orthorhombic Cl3OV (space group #62) | r2SCAN+rVV10 | shear modulus: 4.0 GPa | Young's modulus: 10.5 GPa | Poisson ratio: 0.31 | density: 2.33 g/cm³ | hydrostatic bulk modulus: 9.2 GPa | universal anisotropy index: 5.3
orthorhombic Cs2MgSn (space group #63) | r²SCAN | shear modulus: 5.1 GPa | Young's modulus: 13.3 GPa | Poisson ratio: 0.31 | density: 3.53 g/cm³ | hydrostatic bulk modulus: 11.5 GPa | universal anisotropy index: 2.3
tetragonal Ag4As3Ba2Bi (space group #115) | r2SCAN+rVV10 | shear modulus: 22.9 GPa | Young's modulus: 61.5 GPa | Poisson ratio: 0.34 | density: 7.77 g/cm³ | hydrostatic bulk modulus: 64.7 GPa | universal anisotropy index: 0.02
monoclinic AlF6FeIn (space group #5) | r2SCAN+U | shear modulus: 10.2 GPa | Young's modulus: 28.2 GPa | Poisson ratio: 0.39 | density: 3.65 g/cm³ | hydrostatic bulk modulus: 37.8 GPa | universal anisotropy index: 2.8
RbMg3CdSb3 (space group Pmm2) | r2SCAN+rVV10 | shear modulus: 13.7 GPa | Young's modulus: 35.0 GPa | Poisson ratio: 0.28 | density: 4.30 g/cm³ | hydrostatic bulk modulus: 25.2 GPa | universal anisotropy index: 1.5
monoclinic AsSb2Se2 (space group #12) | r2SCAN+rVV10 | shear modulus: 19.5 GPa | Young's modulus: 48.7 GPa | Poisson ratio: 0.25 | density: 5.95 g/cm³ | hydrostatic bulk modulus: 30.0 GPa | universal anisotropy index: 2.5
rhombohedral B2Ni7Sr3 (space group #166) | r²SCAN | shear modulus: 46.1 GPa | Young's modulus: 119 GPa | Poisson ratio: 0.29 | density: 6.68 g/cm³ | hydrostatic bulk modulus: 96.4 GPa | universal anisotropy index: 0.21
rhombohedral Rb4Sb2Zn (space group #166) | r2SCAN+rVV10 | shear modulus: 5.1 GPa | Young's modulus: 13.6 GPa | Poisson ratio: 0.33 | density: 3.33 g/cm³ | hydrostatic bulk modulus: 13.0 GPa | universal anisotropy index: 2.5
monoclinic Ba4Ga3Pt2 (space group #12) | r²SCAN | shear modulus: 15.1 GPa | Young's modulus: 39.3 GPa | Poisson ratio: 0.31 | density: 7.04 g/cm³ | hydrostatic bulk modulus: 32.8 GPa | universal anisotropy index: 0.78
tetragonal Ru5V4Zr (space group #123) | r²SCAN | shear modulus: 89.7 GPa | Young's modulus: 238 GPa | Poisson ratio: 0.33 | density: 9.34 g/cm³ | hydrostatic bulk modulus: 231 GPa | universal anisotropy index: 0.11
monoclinic zirconium nitride fluoride (space group #14) | r²SCAN | shear modulus: 65.6 GPa | Young's modulus: 173 GPa | Poisson ratio: 0.32 | density: 5.43 g/cm³ | hydrostatic bulk modulus: 158 GPa | universal anisotropy index: 2.1
orthorhombic Au6CuMg5 (space group #71) | r²SCAN | shear modulus: 30.3 GPa | Young's modulus: 82.6 GPa | Poisson ratio: 0.36 | density: 11.2 g/cm³ | hydrostatic bulk modulus: 98.9 GPa | universal anisotropy index: 4.3
monoclinic R-31 (space group #4) | r2SCAN+rVV10 | shear modulus: 5.8 GPa | Young's modulus: 14.5 GPa | Poisson ratio: 0.25 | density: 1.81 g/cm³ | hydrostatic bulk modulus: 9.6 GPa | universal anisotropy index: 0.76
tetragonal In4Mg5Pd (space group #123) | r²SCAN | shear modulus: 17.5 GPa | Young's modulus: 47.4 GPa | Poisson ratio: 0.35 | density: 5.38 g/cm³ | hydrostatic bulk modulus: 53.2 GPa | universal anisotropy index: 0.93
orthorhombic EuH2K3O10Si3 (space group #62) | r²SCAN | shear modulus: 27.4 GPa | Young's modulus: 69.6 GPa | Poisson ratio: 0.27 | density: 3.21 g/cm³ | hydrostatic bulk modulus: 47.8 GPa | universal anisotropy index: 0.62
tetragonal CaGa9Y2 (space group #123) | r²SCAN | shear modulus: 40.0 GPa | Young's modulus: 99.2 GPa | Poisson ratio: 0.24 | density: 6.05 g/cm³ | hydrostatic bulk modulus: 63.6 GPa | universal anisotropy index: 0.02
monoclinic MgBr2·9H2O (space group #15) | r2SCAN+rVV10 | shear modulus: 7.4 GPa | Young's modulus: 19.6 GPa | Poisson ratio: 0.32 | density: 1.97 g/cm³ | hydrostatic bulk modulus: 16.9 GPa | universal anisotropy index: 1.1
monoclinic La2ScY (space group #12) | r²SCAN | shear modulus: 21.1 GPa | Young's modulus: 52.2 GPa | Poisson ratio: 0.24 | density: 5.28 g/cm³ | hydrostatic bulk modulus: 32.9 GPa | universal anisotropy index: 1.9
Mg4GaGe3 (space group Pmm2) | r²SCAN | shear modulus: 21.0 GPa | Young's modulus: 56.4 GPa | Poisson ratio: 0.34 | density: 4.05 g/cm³ | hydrostatic bulk modulus: 59.4 GPa | universal anisotropy index: 1.4
IrPd3Zn4 (space group P4/mmm) | r²SCAN | shear modulus: 50.0 GPa | Young's modulus: 137 GPa | Poisson ratio: 0.37 | density: 11.6 g/cm³ | hydrostatic bulk modulus: 176 GPa | universal anisotropy index: 6.1
tetragonal lithium hexafluoroplatinate(IV) (space group #136) | r²SCAN | shear modulus: 27.1 GPa | Young's modulus: 70.2 GPa | Poisson ratio: 0.29 | density: 5.50 g/cm³ | hydrostatic bulk modulus: 56.9 GPa | universal anisotropy index: 1.8; vs measured: Li2PtF6 (Na2SnF6 type, P21/c): density = 5.33 g/cm³ (direct density measurement)
tetragonal AgBaBi2Mg (space group #119) | r2SCAN+rVV10 | shear modulus: 12.8 GPa | Young's modulus: 34.8 GPa | Poisson ratio: 0.36 | density: 7.56 g/cm³ | hydrostatic bulk modulus: 42.6 GPa | universal anisotropy index: 0.24
orthorhombic AgSeTl (space group #62) | r²SCAN | shear modulus: 13.1 GPa | Young's modulus: 35.7 GPa | Poisson ratio: 0.37 | density: 8.74 g/cm³ | hydrostatic bulk modulus: 43.9 GPa | universal anisotropy index: 0.68; vs measured: density = 8.93 g/cm³ (TiNiSi type, X-ray diffraction)
cubic silver niobium oxide | r²SCAN | shear modulus: 92.5 GPa | Young's modulus: 242 GPa | Poisson ratio: 0.31 | density: 6.65 g/cm³ | hydrostatic bulk modulus: 213 GPa | universal anisotropy index: 1.1; vs measured: AgNbO3 (perovskite type): density = 6.782 g/cm³ (X-ray cell volume)
V2O3F3 (space group P1) | r2SCAN+U | shear modulus: 44.4 GPa | Young's modulus: 87.7 GPa | Poisson ratio: -0.01 | density: 3.43 g/cm³ | hydrostatic bulk modulus: 23.0 GPa | universal anisotropy index: 1.7
cubic Cu3GdMn4O12 (space group #204) | r2SCAN+U | shear modulus: 108 GPa | Young's modulus: 277 GPa | Poisson ratio: 0.29 | density: 6.56 g/cm³ | hydrostatic bulk modulus: 218 GPa | universal anisotropy index: 0.01
tetragonal BaCd2Ge2 (space group #139) | r²SCAN | shear modulus: 27.1 GPa | Young's modulus: 69.3 GPa | Poisson ratio: 0.28 | density: 6.71 g/cm³ | hydrostatic bulk modulus: 51.6 GPa | universal anisotropy index: 0.24
tetragonal GdPtSi (space group #109) | r²SCAN | shear modulus: 44.2 GPa | Young's modulus: 119 GPa | Poisson ratio: 0.35 | density: 10.3 g/cm³ | hydrostatic bulk modulus: 127 GPa | universal anisotropy index: 0.09
trigonal C2Ga2MnV3 (space group #156) | r²SCAN | shear modulus: 120 GPa | Young's modulus: 292 GPa | Poisson ratio: 0.22 | density: 6.57 g/cm³ | hydrostatic bulk modulus: 173 GPa | universal anisotropy index: 0.09
tetragonal Mg2P2Pd5 (space group #123) | r²SCAN | shear modulus: 48.1 GPa | Young's modulus: 130 GPa | Poisson ratio: 0.35 | density: 7.75 g/cm³ | hydrostatic bulk modulus: 139 GPa | universal anisotropy index: 0.28
hexagonal FeGaMn (space group #194) | r²SCAN | shear modulus: 79.8 GPa | Young's modulus: 203 GPa | Poisson ratio: 0.27 | density: 7.50 g/cm³ | hydrostatic bulk modulus: 147 GPa | universal anisotropy index: 0.37
orthorhombic FeNbNiRh (space group #47) | r²SCAN | shear modulus: 109 GPa | Young's modulus: 280 GPa | Poisson ratio: 0.28 | density: 9.71 g/cm³ | hydrostatic bulk modulus: 215 GPa | universal anisotropy index: 0.71